DFT results

When the Cl$_\text{Se}$ defect in Pd$_5$ZnSe [P4/mmm] (1/4 substitution) is calculated with HSE06 hybrid DFT, the density of electronic states g(E) within roughly 0.4 eV on either side of the Fermi level is 0.238 states/eV per atom.
When the Te$_\text{Se}$ defect (site 6 of 7) in Ti$_2$Pt$_2$SSe$_7$ [P3m1] (1/21 substitution) is calculated with HSE12, the density of electronic states g(E) within roughly 0.4 eV on either side of the Fermi level is 0.098 states/eV per atom.